Computed values

transition-state theory on ωB97M-V//PBE0-D3(BJ) gives the gas-phase reaction Nb(OMe)5 + H2O → Nb(OH)(OMe)4 + MeOH (remark: not checked against measurements; the saddle lies below the separated products; the reactants first form a complex; the barrier from the reactants' complex may be much higher) a decadic logarithm of the rate per molecule (s⁻¹) at T = 200 °C with 100 Pa of the co-reactant of 3.3, a decadic logarithm of the rate per molecule (s⁻¹) at T = 300 °C with 100 Pa of the co-reactant of 3.0 and a decadic logarithm of the rate per molecule (s⁻¹) at T = 400 °C with 100 Pa of the co-reactant of 2.8.
transition-state theory on ωB97M(2)//PBE0-D3(BJ) predicts that the gas-phase reaction Sr(Me-amd)2 + H2O → Sr(OH)(Me-amd) + HMe-amd (Me-amd: N,N'-dimethylacetamidinato) (remark: not checked against measurements; the saddle lies below the separated products; the reactants first form a complex; the barrier from the reactants' complex may be much higher) has a decadic logarithm of the rate per molecule (s⁻¹) at T = 200 °C with 100 Pa of the co-reactant of 5.4, a decadic logarithm of the rate per molecule (s⁻¹) at T = 300 °C with 100 Pa of the co-reactant of 6.1 and a decadic logarithm of the rate per molecule (s⁻¹) at T = 400 °C with 100 Pa of the co-reactant of 6.6.
transition-state theory on CCSD(T)//PBE0-D3(BJ) predicts that the gas-phase reaction SiH3(NMe2) + HF → SiH2F(NMe2) + H2 (remark: not checked against measurements; the barrier from the reactants' complex may be much higher) has a decadic logarithm of the rate per molecule (s⁻¹) at T = 200 °C with 100 Pa of the co-reactant of -10.0, a decadic logarithm of the rate per molecule (s⁻¹) at T = 300 °C with 100 Pa of the co-reactant of -7.8 and a decadic logarithm of the rate per molecule (s⁻¹) at T = 400 °C with 100 Pa of the co-reactant of -6.3.
transition-state theory on PBE0-D3(BJ) predicts that the gas-phase reaction ZnBr2 + H2S → ZnBr(SH) + HBr (remark: not checked against measurements; the saddle lies below the separated products; the barrier from the reactants' complex may be much higher) has a decadic logarithm of the rate per molecule (s⁻¹) at T = 200 °C with 100 Pa of the co-reactant of 0.5, a decadic logarithm of the rate per molecule (s⁻¹) at T = 300 °C with 100 Pa of the co-reactant of 1.1 and a decadic logarithm of the rate per molecule (s⁻¹) at T = 400 °C with 100 Pa of the co-reactant of 1.5.